{"compound": "a-InGaZnO4 (low density, 4.75 g/cc)", "system": "O atom (bonded to 1 Ga and 2 Zn; 3.33 Å from the defect) at an O vacancy holding two H (charge 0; as two H on metals; the missing O was bonded to 1 Ga and 2 Zn; nearest metals Ga at 1.8 Å, Zn at 2.0 Å, Zn at 2.8 Å, In at 2.9 Å and Ga at 3.7 Å)", "method": "DFT-r2SCAN", "remark": "not checked against measurements; a learned potential made the glass; with the core hole its sign may differ", "ΔEB(O 1s, initial state) with respect to the pristine-film O average [eV]": -0.38, "defect-induced initial-state shift in the O 1s binding energy of the same atom [eV]": 0.02}